Computed values

tetragonal ordered BeSn0.5Si0.5P2 in #82 / strained cells' levels (r2SCAN, without spin-orbit coupling) / deformation potential constant E1 for electrons: 1.5 eV